DFT results

r²SCAN gives Chevrel phase YbMo6Se8 a D_calc of 7.34 g/cm³.
r²SCAN gives CrSiAsO [Pmc21] a D_calc of 4.45 g/cm³.
r²SCAN gives tetragonal Ti5NbAl4 [P4/mmm, No. 123] (remark: elastically unstable) a D_calc of 4.43 g/cm³.
Experimentally, Rb2KVF6 (elpasolite, Fm-3m) has a density of 3.59 g/cm³ (powder). r2SCAN+U predicts that monoclinic Rb2KVF6 [C2/m, No. 12] has a D_calc of 3.58 g/cm³.
r²SCAN gives K2Zn6O7 [P42/mnm] a D_calc of 4.98 g/cm³.
r²SCAN gives rhombohedral Pd3SbO8 [R-3m, No. 166] a D_calc of 5.80 g/cm³.
r2SCAN+rVV10 gives monoclinic BaZnInBi2 [C2/m, No. 12] (remark: elastically unstable) a D_calc of 7.39 g/cm³.
r²SCAN gives orthorhombic CrGeON [Pmc21, No. 26] a D_calc of 5.37 g/cm³.
r2SCAN+rVV10 gives monoclinic Ge2SiF8 [C2/m, No. 12] a D_calc of 3.67 g/cm³.
r²SCAN gives Zn2OF2 [Ibam] a D_calc of 5.21 g/cm³.
r2SCAN+rVV10 gives monoclinic PdZrTe3 [P21/m, No. 11] a D_calc of 7.03 g/cm³.
r²SCAN gives tetragonal La2AgCuO2Se2 [P-4m2, No. 115] a D_calc of 6.92 g/cm³.
r2SCAN+rVV10 predicts that cubic Ca4P [Pm-3m, No. 221] has a D_calc of 1.75 g/cm³.
r²SCAN predicts that CaRhAuGa2 [P4/nmm] has a D_calc of 8.26 g/cm³.
r²SCAN predicts that tetragonal CoPd4Cu [P4/mmm, No. 123] has a D_calc of 11 g/cm³.
r²SCAN gives L10 NiPd a D_calc of 10.6 g/cm³.